Simulation summary

According to r²SCAN+rVV10 shifted to the HSE06 gap, CuAu-ordered InAlAs2 (P-4m2) has a long-wavelength refractive index of 3.07, a clamped-ion dielectric permittivity ε(∞) of 9.42, an index of refraction at 589 nm of 3.50, a double refraction at long wavelengths of 0.013, a double refraction for 589 nm light of 0.085 and a lowest photon energy with direct absorption coefficient α_dir ≥ 1 μm⁻¹ of 1.60 eV.
At the r²SCAN+rVV10 shifted to the HSE06 gap level, BaYAgTe3 (P21/m) shows a long-wavelength refractive index of 2.75, a clamped-ion dielectric permittivity ε(∞) of 7.56, an index of refraction at 589 nm of 3.11, a double refraction at long wavelengths of 0.070, a double refraction for 589 nm light of 0.116 and a lowest photon energy with direct absorption coefficient α_dir ≥ 1 μm⁻¹ of 1.84 eV.
According to r²SCAN shifted to the HSE06 gap, Cs3Li2GaMo4O16 (I-42d) has a long-wavelength refractive index of 1.82, a clamped-ion dielectric permittivity ε(∞) of 3.31, an index of refraction at 589 nm of 1.85, a double refraction at long wavelengths of 0.055, a double refraction for 589 nm light of 0.060 and an Abbe number of 35.
According to r²SCAN shifted to the HSE06 gap, SrCa2PN (#123) has a long-wavelength refractive index of 2.64, a clamped-ion dielectric permittivity ε(∞) of 6.97, an index of refraction at 589 nm of 2.95, a double refraction at long wavelengths of 0.141, a double refraction for 589 nm light of 0.069 and a lowest photon energy with direct absorption coefficient α_dir ≥ 1 μm⁻¹ of 1.27 eV.
According to r²SCAN+U+rVV10 shifted to the HSE06 gap, NiS2O6F2 (P-3) has a long-wavelength refractive index of 1.58, a clamped-ion dielectric permittivity ε(∞) of 2.48, an index of refraction at 589 nm of 1.59, a double refraction at long wavelengths of 0.070, a double refraction for 589 nm light of 0.073 and an Abbe number of 73.
At the r²SCAN shifted to the HSE06 gap level, Rb2Pa(BO3)2 (#166) shows a long-wavelength refractive index of 1.70, a clamped-ion dielectric permittivity ε(∞) of 2.89, an index of refraction at 589 nm of 1.72, a double refraction at long wavelengths of 0.068, a double refraction for 589 nm light of 0.071 and an Abbe number of 43.
According to r²SCAN shifted to the HSE06 gap, Cd2Pt3O8 (#166) has a long-wavelength refractive index of 2.34, a clamped-ion dielectric permittivity ε(∞) of 5.48, an index of refraction at 589 nm of 2.44, a double refraction at long wavelengths of 0.167, a double refraction for 589 nm light of 0.176 and an Abbe number of 17.
At the r²SCAN shifted to the HSE06 gap level, BaSbO(BO3) (Pnma) shows a long-wavelength refractive index of 1.91, a clamped-ion dielectric permittivity ε(∞) of 3.64, an index of refraction at 589 nm of 1.95, a double refraction at long wavelengths of 0.135, a double refraction for 589 nm light of 0.155 and an Abbe number of 29.
At the r²SCAN+rVV10 shifted to the HSE06 gap level, LiTlSrBr4 (#11) shows a long-wavelength refractive index of 1.90, a clamped-ion dielectric permittivity ε(∞) of 3.62, an index of refraction at 589 nm of 1.95, a double refraction at long wavelengths of 0.064, a double refraction for 589 nm light of 0.069 and an Abbe number of 26.
According to r²SCAN shifted to the HSE06 gap, AgAlGeS4 (#82) has a long-wavelength refractive index of 2.28, a clamped-ion dielectric permittivity ε(∞) of 5.20, an index of refraction at 589 nm of 2.38, a double refraction at long wavelengths of 0.052, a double refraction for 589 nm light of 0.051 and an Abbe number of 17.
According to r²SCAN shifted to the HSE06 gap, Ac2CuSnO6 (#12) has a long-wavelength refractive index of 2.02, a clamped-ion dielectric permittivity ε(∞) of 4.07, an index of refraction at 589 nm of 2.06, a double refraction at long wavelengths of 0.078, a double refraction for 589 nm light of 0.090 and an Abbe number of 33.
According to r²SCAN+U shifted to the HSE06 gap, spinel ZnCo2O4 has a long-wavelength refractive index of 2.29, a clamped-ion dielectric permittivity ε(∞) of 5.22, an index of refraction at 589 nm of 2.38, an Abbe number of 19, a lowest photon energy with direct absorption coefficient α_dir ≥ 1 μm⁻¹ of 4.07 eV and a calculated absorption onset relative to the band gap of 0.12 eV.
According to r²SCAN+rVV10 shifted to the HSE06 gap, SrBi2Se4 (R-3m) has a long-wavelength refractive index of 3.27, a clamped-ion dielectric permittivity ε(∞) of 10.7, an index of refraction at 589 nm of 4.05, a double refraction at long wavelengths of 0.222, a double refraction for 589 nm light of 0.567 and a lowest photon energy with direct absorption coefficient α_dir ≥ 1 μm⁻¹ of 1.70 eV.
According to r²SCAN shifted to the HSE06 gap, Zn2SiO4 (I-42d) has a long-wavelength refractive index of 1.73, a clamped-ion dielectric permittivity ε(∞) of 3.00, an index of refraction at 589 nm of 1.75, a double refraction at long wavelengths of 0.015, a double refraction for 589 nm light of 0.015 and an Abbe number of 52. As measured, Zn2SiO4 (willemite, R-3) has a refractive index of 1.691 (at 589 nm) and a size of the birefringence of 0.03 (at 589 nm).
At the r²SCAN+U+rVV10 shifted to the HSE06 gap level, Tl2NiAs2O6 (#2) shows a long-wavelength refractive index of 2.08, a clamped-ion dielectric permittivity ε(∞) of 4.32, an index of refraction at 589 nm of 2.16, a double refraction at long wavelengths of 0.129, a double refraction for 589 nm light of 0.178 and an Abbe number of 18.
According to r²SCAN+rVV10 shifted to the HSE06 gap, CrO3 (#14) has a long-wavelength refractive index of 2.14, a clamped-ion dielectric permittivity ε(∞) of 4.59, an index of refraction at 589 nm of 2.25, a double refraction at long wavelengths of 0.065, a double refraction for 589 nm light of 0.091 and an Abbe number of 13. Measurements on CrO3 (Ama2) find a refractive index of 1.722 (film, at 248 nm).
At the r²SCAN+rVV10 shifted to the HSE06 gap level, C3H8BrNPd (#14) shows a long-wavelength refractive index of 1.83, a clamped-ion dielectric permittivity ε(∞) of 3.34, an index of refraction at 589 nm of 1.87, a double refraction at long wavelengths of 0.233, a double refraction for 589 nm light of 0.272 and an Abbe number of 25.
According to r²SCAN+rVV10 shifted to the HSE06 gap, CsCaTmCl6 (#149) has a long-wavelength refractive index of 1.60, a clamped-ion dielectric permittivity ε(∞) of 2.56, an index of refraction at 589 nm of 1.62, a double refraction at long wavelengths of 0.003, a double refraction for 589 nm light of 0.003 and an Abbe number of 46.
According to r²SCAN shifted to the HSE06 gap, Lu2Ti2O7 (#4) has a long-wavelength refractive index of 2.17, a clamped-ion dielectric permittivity ε(∞) of 4.70, an index of refraction at 589 nm of 2.22, a double refraction at long wavelengths of 0.063, a double refraction for 589 nm light of 0.068 and an Abbe number of 29.
According to r²SCAN shifted to the HSE06 gap, Li7PaSe6 (#146) has a long-wavelength refractive index of 2.24, a clamped-ion dielectric permittivity ε(∞) of 5.01, an index of refraction at 589 nm of 2.39, a double refraction at long wavelengths of 0.049, a double refraction for 589 nm light of 0.064 and an Abbe number of 9.4.
According to r²SCAN shifted to the HSE06 gap, TlAlGeS3 (#11) has a long-wavelength refractive index of 2.89, a clamped-ion dielectric permittivity ε(∞) of 8.38, an index of refraction at 589 nm of 3.37, a double refraction at long wavelengths of 0.274, a double refraction for 589 nm light of 0.927 and a lowest photon energy with direct absorption coefficient α_dir ≥ 1 μm⁻¹ of 1.46 eV.
At the r²SCAN+U shifted to the HSE06 gap level, K2WCl2F4 (C2/m) shows a long-wavelength refractive index of 1.64, a clamped-ion dielectric permittivity ε(∞) of 2.70, an index of refraction at 589 nm of 1.67, a double refraction at long wavelengths of 0.131, a double refraction for 589 nm light of 0.144 and a lowest photon energy with direct absorption coefficient α_dir ≥ 1 μm⁻¹ of 3.94 eV.
According to r²SCAN+U shifted to the HSE06 gap, SrTb2Fe2O7 (#136) has a long-wavelength refractive index of 2.10, a clamped-ion dielectric permittivity ε(∞) of 4.41, an index of refraction at 589 nm of 2.17, a double refraction at long wavelengths of 0.001, a double refraction for 589 nm light of 0.006 and an Abbe number of 22.
At the r²SCAN+rVV10 shifted to the HSE06 gap level, RbLi2YBr6 (#146) shows a long-wavelength refractive index of 1.79, a clamped-ion dielectric permittivity ε(∞) of 3.21, an index of refraction at 589 nm of 1.83, a double refraction at long wavelengths of 0.003, a double refraction for 589 nm light of 0.003 and an Abbe number of 32.